AgInSiS4 [I-4]
functional: r2SCAN
optical dielectric constant calculated with r2SCAN: 5.49

ZnTeO4 [P2/c]
functional: r2SCAN+rVV10
mean atomic volume: 11 Å3/atom